Simulation summary

AFQMC run on BeS (P4/nmm) finished: E_coh per atom = 4.350 eV per atom [experiment: BeS (F-43m): cohesive energy 200 kcal/mol, or 4.34 eV per atom (four-coordinate structure)]
AFQMC run on AsGaO2S (P4mm) finished: E_coh per atom = 3.940 eV per atom
AFQMC run on SrHN (I4mm) finished: E_coh per atom = 3.720 eV per atom
AFQMC run on KAlBiH (P3m1) finished: E_coh per atom = 2.696 eV per atom
AFQMC run on ordered SrSe0.5Te0.5 (P4/mmm) finished: E_coh per atom = 4.208 eV per atom
AFQMC run on RbCdF2Br (P4mm) finished: E_coh per atom = 3.239 eV per atom
AFQMC run on MgBeZnTe3 (P3m1) finished: E_coh per atom = 2.926 eV per atom
AFQMC run on ordered Sr0.5Ca0.5Se2 (C2) finished: E_coh per atom = 3.819 eV per atom